DFT results

Within SCAN, MoTaTe4 in P-6m2 is found to have a density of states within about 0.4 eV of the Fermi level of 0.415 states/eV per atom. Within SCAN, ordered Si0.5Ge0.2Sn0.3 in Cm is found to have a density of states within about 0.4 eV of the Fermi level of 0.078 states/eV per atom. O substituting for N (site 2 of 2) in Hf5C2N3 in C2/m (1 in 9) was studied in rSCAN, where its density of states within about 0.4 eV of the Fermi level equals 0.229 states/eV per atom. A neutral Mo-on-Ru antisite in V2MoRu in Fm-3m (32-atom cell) was studied in r2SCAN meta-GGA, where its density of states within about 0.4 eV of the Fermi level equals 0.503 states/eV per atom. Within DFT (PBEsol), Pt substituting for Ni (next to 2 Co, 9 Fe and 3 Ni) in CoNi2Fe3 in P3m1 (16.7% Pt) is found to have a density of states within about 0.4 eV of the Fermi level of 0.942 states/eV per atom, a spin polarisation near the Fermi level of -48.88 %, a net spin moment of the cell of 32.12 μB and a largest spin moment on one atom of 2.660 μB. The point defect C(N) (next to 3 La, 1 N and 3 Ti) in La2TiMoN4 in P-6m2 (substituted fraction x = 1/16) was studied in DFT-LDA, where its density of states within about 0.4 eV of the Fermi level equals 0.234 states/eV per atom. The point defect V(B) (q = 0) (next to 4 N) in AlB2N2P in Imm2 (30 atoms/cell) was studied in revTPSS, where its density of states within about 0.4 eV of the Fermi level equals 0.077 states/eV per atom. The point defect S(N) in TiN in I4/mmm (+0.75% (001) epitaxial strain, dopant fraction 1/16) was studied in r2SCAN meta-GGA, where its density of states within about 0.4 eV of the Fermi level equals 0.404 states/eV per atom. Within DFT (PBE), the point defect O(i) (q = 0) in Ta2WMoAl12 in Pmmm (32 atoms/cell) (remark: doubtful) is found to have a density of states within about 0.4 eV of the Fermi level of 0.360 states/eV per atom. Within DFT (PBE), the point defect V(Ni) (q = 0) in PtNiSi2 in Pmn21 (32 atoms/cell) is found to have a density of states within about 0.4 eV of the Fermi level of 0.306 states/eV per atom. Within r2SCAN+rVV10, the point defect S(As) (next to 6 Ir and 3 Sc) in ScIrAs in P-62m (doped with 11.1% sulfur) is found to have a density of states within about 0.4 eV of the Fermi level of 0.373 states/eV per atom. The point defect Pd(Zn) (q = 0) in Pd2Zn in Pnma (24 atoms/cell) was studied in DFT (PBEsol) (remark: doubtful), where its density of states within about 0.4 eV of the Fermi level equals 0.487 states/eV per atom. The point defect C(N) in WC-type NbN (-0.5% (0001) epitaxial strain, dopant fraction 1/27) was studied in r2SCAN meta-GGA, where its density of states within about 0.4 eV of the Fermi level equals 0.142 states/eV per atom. Within DFT (PBE), the point defect V(Mo) (q = 0) in D019 MoRh3 (24 atoms/cell) is found to have a density of states within about 0.4 eV of the Fermi level of 0.915 states/eV per atom. Within DFT (PBEsol), In2GaSb3 in P3m1 (remark: doubtful) is found to have a density of states within about 0.4 eV of the Fermi level of 0.057 states/eV per atom. Within DFT-LDA, the point defect V(Co) (q = 0) in CoNiSi4 in P4/mmm (biaxial ε_∥ = -1% on (001), 24 atoms/cell) is found to have a density of states within about 0.4 eV of the Fermi level of 0.236 states/eV per atom. The point defect B(C) (next to 4 V and 2 W) in WVC2 in Pmm2 (doped with 12.5% boron) was studied in r2SCAN meta-GGA, where its density of states within about 0.4 eV of the Fermi level equals 0.713 states/eV per atom. C15 ZrV2 in Fd-3m was studied in DFT-LDA, where its density of states within about 0.4 eV of the Fermi level equals 1.670 states/eV per atom. Within r2SCAN meta-GGA, TiMoN2 in P-6m2 is found to have a density of states within about 0.4 eV of the Fermi level of 0.446 states/eV per atom. Within DFT (PBE), Ag substituting for Ni (site 2 of 2) in PtNi3Al4 in P4/mmm (16.7% Ag) is found to have a density of states within about 0.4 eV of the Fermi level of 0.375 states/eV per atom. Within r2SCAN+D3(BJ), Br substituting for Se (site 1 of 4) in Pt3TeSSe4 in Cm (1 in 12) is found to have a density of states within about 0.4 eV of the Fermi level of 0.287 states/eV per atom. Within rev-vdW-DF2, the point defect B(i) (q = 0) in NbRu3Al2 in Cmmm (24 atoms/cell) is found to have a density of states within about 0.4 eV of the Fermi level of 0.197 states/eV per atom. Within PBE+D3(BJ), a neutral N-on-P antisite in GaAlNP in R3m (52-atom cell) is found to have a density of states within about 0.4 eV of the Fermi level of 0.146 states/eV per atom. Al substituting for Ga in full-Heusler Co2ZrGa in Fm-3m (1 in 8) was studied in DFT (PBEsol), where its density of states within about 0.4 eV of the Fermi level equals 0.600 states/eV per atom, its spin polarisation near the Fermi level equals 32.73 %, its net spin moment of the cell equals 7.86 μB and its largest spin moment on one atom equals 0.562 μB.